Simulation summary

At the scalar-relativistic r2SCAN level, an isolated system of one neutral ruthenium atom and one neutral tungsten atom (state: lowest found, energy reference: free atoms) (remark: not checked against measurements; lacks spin-orbit coupling, which matters here) shows an interaction potential at an internuclear distance of 1.1 Å of 130.4 eV, an interaction potential at an internuclear distance of 1.2 Å of 76.81 eV, an interaction potential at an internuclear distance of 1.3 Å of 43.73 eV, an interaction potential at an internuclear distance of 1.4 Å of 23.47 eV, an interaction potential at an internuclear distance of 1.5 Å of 11.22 eV and an interaction potential at an internuclear distance of 1.6 Å of 3.994 eV.
At the scalar-relativistic r2SCAN level, an isolated system of one neutral rubidium atom and one neutral iodine atom (state: lowest found, energy reference: free atoms) (remark: not checked against measurements) shows an interaction potential at an internuclear distance of 0.3 Å of 11403.7 eV, an interaction potential at an internuclear distance of 0.35 Å of 7810.0 eV, an interaction potential at an internuclear distance of 0.4 Å of 5388.3 eV, an interaction potential at an internuclear distance of 0.45 Å of 3831.0 eV, an interaction potential at an internuclear distance of 0.5 Å of 2824.9 eV and an interaction potential at an internuclear distance of 0.6 Å of 1647.3 eV.
At the scalar-relativistic ωB97M-V level, an isolated system of one neutral selenium atom and one neutral tin atom (state: lowest found, energy reference: free atoms) (remark: not checked against measurements) shows an interaction potential at an internuclear distance of 1.3 Å of 50.63 eV, an interaction potential at an internuclear distance of 1.4 Å of 32.22 eV, an interaction potential at an internuclear distance of 1.5 Å of 19.72 eV, an interaction potential at an internuclear distance of 1.6 Å of 11.16 eV, an interaction potential at an internuclear distance of 1.8 Å of 1.376 eV and an interaction potential at an internuclear distance of 2 Å of -2.826 eV.
At the scalar-relativistic CCSD(T) level, an isolated system of one neutral sulfur atom and one neutral arsenic atom (state: lowest found, energy reference: free atoms) (remark: not checked against measurements) shows an interaction potential at an internuclear distance of 0.9 Å of 134.1 eV, an interaction potential at an internuclear distance of 1 Å of 88.42 eV, an interaction potential at an internuclear distance of 1.1 Å of 57.66 eV, an interaction potential at an internuclear distance of 1.2 Å of 36.32 eV, an interaction potential at an internuclear distance of 1.3 Å of 21.62 eV and an interaction potential at an internuclear distance of 1.4 Å of 11.74 eV.